HSE06-D3(BJ) on r²SCAN+rVV10 geometries predicts that a GaS monolayer on a polar CuInP2S6 monolayer (√3×√3 on 1×1 cells, rotated by 30°, the polar layer strained to fit, as the polar layer's dipole switches from away from GaS to toward it) (remark: not checked against measurements; probably too large, from the D3 term) has an area-normalized energy change of -3.56 meV/Å^2.
RPBE//rev-vdW-DF2 gives the surface reaction MoO(NH2)(ads) → MoO(NH)(ads) + H(ads) on the Mo/N-terminated (001) plane of β-Mo2N (remark: the program warned about an electronic state) an activation energy from the adsorbed reactant of 1.17 eV.
rev-vdW-DF2 gives an ordered monolayer of the carboxylic acid C12H24O2 (R-COOH → RCOO* + ½ H2, R = undecyl) on clean W(110) (coverage 3.54 molecules nm⁻², 1 per surface cell) (remark: not checked against measurements; a carboxylate has bent over, and binds through its carbon too) a per-molecule reaction energy ΔE_r (from the uncoated surface and gaseous reactant, ΔE_r < 0 favorable) of -3.15 eV and a monolayer formation energy per unit area from the uncoated surface and the gas (negative if favourable) of -11.1 eV/nm².
r2SCAN gives an In atom (with a share of the trapped electrons; neighbours O at 2.14, 2.16 and 2.17 Å; nearest metal Ga at 2.67 Å; 3.5 Å from the defect) at interstitial H (charge -1; as a hydroxyl; nearest metals Ga at 2.4 Å, Ga at 2.5 Å, In at 2.7 Å, In at 2.7 Å and Ga at 2.7 Å) in amorphous In-Ga-O with In:Ga = 1:1 (remark: a learned potential made the glass; metals trap two of the electrons, and in HSE06 such forms are almost never as stable as charge +1; includes a lasting rearrangement of the glass) a change in atomic-sphere s occupancy Δn_s (same atom, with the defect minus without) of 0.20.
r²SCAN+rVV10//rev-vdW-DF2 predicts that the reaction Pt(MeCp)(CH3)3* + O* → Pt(MeCp)(CH2)(CH3)2* + OH* on Pt(111) (remark: the same calculation in rev-vdW-DF2 missed its lab check) has a ΔE‡ from the separately adsorbed reactants of 1.58 eV.
ωB97M-V//r²SCAN+rVV10 predicts that the reaction BuPO3H2 → O2P(OH)Bu* + H* (by O-H scission; BuPO3H2 = butylphosphonic acid) on amorphous WO3 with 4.1 OH per nm² (a model of tungsten's native oxide) (1.46 nm² cell) (remark: not checked against measurements; one patch of a glass that a learned potential made; the product is barely a minimum) has a reaction energy from the separated reactants to the adsorbed products of -1.03 eV.
r²SCAN ΔSCF on r²SCAN+rVV10 geometries predicts that an N atom (in N2, which has no bond to the surface; bonded to N; one of 2 alike) of reacted N2O (split into N2 (with no bond to the surface) and O (on Si)) on silicon (100) surface in the 2×1 reconstruction with one fluorine atom bonded to each dimer atom (at a coverage of 0.85/nm²) (remark: other products may be lower; less sure, as electrons probably drifted into a level that the hole pulls down) has a binding energy E_b of the nitrogen 1s level with respect to the vacuum level of the surface without adsorbates (calibrated to one measured line) of 408.38 eV.
r2SCAN gives C on O's site next to Ge on In's site in bixbyite In2O3 (Ia-3) (charge +3, on the In site with 6 O at 2.13 to 2.23 Å) (remark: such values missed their lab check) an O 1s XPS binding energy shift from the pristine host (initial-state approximation, one atom 2.1 Å away from the defect center) of 1.38 eV, an initial-state O 1s BE shift vs. pristine bulk (one atom at 2.3 Å from the defect center, lower-valued of 2 distinct environments there) of 0.99 eV, an initial-state O 1s core-level shift (CLS, binding-energy scale) from pristine bulk for one atom in the shell 2.3 Å from the defect center, higher in value of the shell's 2 site classes of 3.16 eV, an O 1s XPS binding energy shift from the pristine host (initial-state approximation, one atom 2.4 Å away from the defect center) of 1.61 eV, an O 1s XPS binding energy shift from the pristine host (initial-state approximation, one atom 2.6 Å away from the defect center) of 3.29 eV and an O 1s XPS binding energy shift from the pristine host (initial-state approximation, one atom 3.7 Å away from the defect center) of 1.10 eV.
RPBE//rev-vdW-DF2 predicts that the reaction Hf(Cp)* + H* → Hf* + CpH* on Si-terminated HfSi(210) (axes b < c < a) (remark: this method puts whole depositions too far uphill) has a reaction energy at infinite separation of the adsorbed species of 2.45 eV.
ωB97M-V//ωB97X-D3(BJ) predicts that gaseous CFClBrI (name: bromochlorofluoroiodomethane) has an I 5p contribution to the orbital from which the electron is removed in vertical ionisation of 83 %, a Br 4p contribution to the orbital from which the electron is removed in vertical ionisation of 14 % and a √⟨r²⟩ of the orbital emptied upon vertical ionization of 1.9 Å.
RPBE//r²SCAN+rVV10 predicts that the reaction Al(PMe3)2* + 3 F* → Al vacancy + AlF3(PMe3)2(g) at a top Al atom (originally bonded to 5 F) on amorphous AlF3 model (1.39 nm² supercell) (remark: not checked against measurements; a state may be metastable; one site of one small amorphous model) has an E_des of the etch product of 1.35 eV.
r2SCAN gives a regular Si-O bond near the interface of amorphous HfO2 on amorphous SiO2 (1.3 Å into the amorphous SiO2 from interface 1, total charge 0, reaction: Si-O + HF → Si-F + H-O) (remark: one path at one site in one model; an end point may not be fully relaxed; the path dips below its start; not checked against measurements) a ΔE_rxn of 1.19 eV.
r²SCAN+rVV10 gives the 180° domain wall on (21-30) in wurtzite CdSe (an IDB* with a kink every 2½ cells, whose step moves those kinks, at +3% biaxial strain across the polar axis) (remark: not checked against measurements) a domain wall formation energy (DWE) of 91.2 mJ/m², a domain-wall motion barrier per unit wall area of 45.3 mJ/m², a field for barrierless sideways motion of the domain wall as a whole at T = 0 K of 14 MV/cm and a polarization change across the domain wall of 88.8 μC cm⁻².
HISS gives F_O in low-density a-InGaZnO4 (5.53 g/cm³) (E_F at the conduction band edge, referenced to half the total energies of F2 and O2) (remark: a learned potential made the glass; not checked against measurements; some of its traps are shallow in r2SCAN, and may ionise in a larger cell) a site-to-site standard deviation of the formation energy in charge state -1 of 0.56 eV.
RPBE//rev-vdW-DF2 gives the reaction Cu(P(CH3)3)(acac)(g) + 3/2 [Al(N(CH3)2)3]2(g) + 7/2 H2(g) → CuAl2(s) + Al(N(CH3)2)2(acac)(g) + P(CH3)3(g) + 7 HN(CH3)2(g) (acac: acetylacetonate) (remark: this method missed its lab check, putting depositions too far uphill) an electronic energy of reaction of -0.73 eV, a Gibbs reaction energy at 200 °C, all gases at 1 bar each of -3.32 eV, a Gibbs reaction energy at 300 °C, all gases at 1 bar each of -3.95 eV and a Gibbs reaction energy at 400 °C, all gases at 1 bar each of -4.55 eV.
transition-state theory on rev-vdW-DF2//r²SCAN+rVV10 (no better than guessing on published processes) gives the initial uptake of bis(cyclopentadienyl)dihydridomolybdenum with no inhibitor on amorphous Si3N4 with 4.3 NH2 and 4.3 NH per nm² versus amorphous SiO2 with 4.1 OH per nm² (precursor at 10 Pa) (remark: this method missed its lab check on sticking probabilities; first steps on ideal surfaces, not a film's selectivity; one patch of a glass that a learned potential made; the limits are for a further step that takes 1 s or no time; the slab has a lower form; this approach missed its lab check on selectivity; uptake on SiO2 may be too high) a lower limit of log10 of the uptake rate on Si3N4 over that on SiO2 at 150 °C of -16.8, a lower limit of log10 of the uptake rate on Si3N4 over that on SiO2 at 250 °C of -13.8, an upper limit of the common logarithm of the ratio of the uptake rate on Si3N4 to that on SiO2 at 150 °C of -13.8 and an upper limit of the common logarithm of the ratio of the uptake rate on Si3N4 to that on SiO2 at 250 °C of -11.4.
r²SCAN on HSE06 geometries predicts that the Cu_{Zn}–N_{O} complex in wurtzite ZnO (P6_3mc, No. 186) (charge state +2, S = 1, approximately Cs symmetry) has a total spin-up minus spin-down population of the Cu atoms of 0.48 electrons, a total spin-up minus spin-down population of the N atoms of 0.99 electrons, a total spin-up minus spin-down population of the O atoms of 0.45 electrons and a total spin-up minus spin-down population of the Zn atoms of 0.07 electrons.
r2SCAN predicts that P substituting for Al at the coincidence interface of Al-terminated θ-CuAl2(001) with TiN(001) (one solute atom per 0.72 nm², matched at 1:4 surface cells, rotated by 0°, TiN strained by 0.3% and 0.3%) (remark: not checked against measurements; an idealized interface, with no sites tried inside the TiN) has a fracture-surface segregation energy of a substitutional solute relative to bulk CuAl2, solute on the CuAl2 side (negative if bound) of -0.53 eV.
r²SCAN+rVV10 gives the reaction H(g) + H* → H2(g) (abstraction by a radical) at a surface N adatom on H-covered GaN(0001)-2×2 with N adatoms (1.05 nm² cell) a ZPE correction to the activation barrier, relative to the adsorbed state of -0.03 eV, a ΔE_ZPE of the TS with respect to the separated reactants of -0.03 eV, a ZPE contribution to the adsorption energy of the precursor state before reaction of 0.00 eV and a ZPE contribution to the overall reaction energy, with reactants and products both at infinite separation of -0.04 eV.
HSE06 predicts that an N dangling bond (backed by two Si and one Ga) near the interface of Si3N4 on the polar faces of GaN (1.4 Å into the amorphous Si3N4 from interface 1, the Ga face, (0001), of GaN against Si3N4) (remark: one site in one model; the glass itself may hold the carrier; this method missed its lab check) has an E_T,vert(0→-1) − E_V(GaN) of 1.50 eV, a Franck-Condon relaxation energy in charge state -1 after the vertical transition from 0 of 0.90 eV and a ΔQ (0/-1) of 1.9 amu^½ Å.
LAK on r²SCAN geometries predicts that an O atom (bonded to 2 Ga and 1 Zn at 1.82 to 1.97 Å) (the lower in coupling of 2 such) in amorphous indium gallium zinc oxide with an atomic ratio of In:Ga:Zn = 1:3:2 (quenched, defect-free, sample ID 5) (remark: such values missed their lab check; a learned potential made the glass) has a ¹⁷O quadrupolar coupling constant C_Q of 3.91 MHz.
scalar-relativistic MP2 gives an isolated I⁰–Lu⁰ atom pair (zero of energy at infinitely separated atoms, lowest electronic state obtained) (remark: not checked against measurements) a pair interaction energy at an interatomic distance of 2 Å of 2.295 eV, a pair interaction energy at an interatomic distance of 2.2 Å of -1.764 eV and a pair interaction energy at an interatomic distance of 2.4 Å of -3.636 eV.
r²SCAN-D4//ωB97X-D3(BJ) gives gaseous Zn(EtCp)2 (name: bis(ethylcyclopentadienyl)zinc) (remark: not checked against measurements) a vertical IP of 7.07 eV, an adiabatic IE of 6.83 eV, an adiabatic electron affinity (AEA) for forming the rearranged anion of 0.58 eV and a vertical detachment energy of the rearranged anion of 1.92 eV.
r²SCAN-D4/SMD//B3LYP-D4 predicts that the aqueous cleavage of the Si-N bond of Si(NH2)F2-NHSiH3 (a cluster model of silicon nitride) by F⁻ (3 further explicit waters, etchant at 1 mol/L, associative path) (remark: this method missed its lab check; ωB97M-V's Si-N barriers are far below those from measured etch rates) has an overall free-energy barrier ΔG‡ (25 °C, largest climb from the reactants or any earlier minimum, even an off-pathway one) of 61.1 kJ mol⁻¹ and a log10(k_Eyring/s⁻¹) per bond at 25 °C with 1 mol/L etchant of 2.1.